Computed values

When Mg4S4SeTeZn2 [Cm] is calculated with vdW-DF2, the formation energy is -1.37 eV/atom.
We ran DFT-PBEsol on Cd4SnSe5 [I4/mmm] and found that its formation energy is -0.47 eV/atom.
We ran DFT-r2SCAN on Co5Mg2Ru3Zr6 [Pm] and found that its formation energy is -0.38 eV/atom.
When InPd4Sb3 [Imm2] is calculated with vdW-DF-cx (remark: doubtful: it includes the strain energy of another functional's geometry), the formation energy is -0.38 eV/atom.